DFT results

[HSE] HfZr2N (010) [Immm], slab thickness = 4.4 Å: density of states within about 0.2 eV of the Fermi energy = 0.478 states/eV per atom
[r²SCAN] Sc6SiSe3S2 (010) [C2/m], slab thickness = 5.6 Å: density of states within about 0.2 eV of the Fermi energy = 0.417 states/eV per atom